1. Si dangling bond back-bonded to three O atoms near the Si(001)/SiO₂ interface, model 2, 2.6 Å into the amorphous SiO2 from interface 1, total charge 0, reaction: Si-F + H2O → Si-OH + HF: r²SCAN + harmonic transition-state theory (remark: one path at one site in one model; only H's modes are counted; no tunnelling; not checked against measurements) kinetic isotope effect on the forward rate, hydrogen over deuterium (at 125 °C) 3.6, kinetic isotope effect on the forward rate, hydrogen over deuterium (at 400 °C) 2.4, kinetic isotope effect on the reverse rate, hydrogen over deuterium (at 125 °C) 2.8, kinetic isotope effect on the reverse rate, hydrogen over deuterium (at 400 °C) 2.0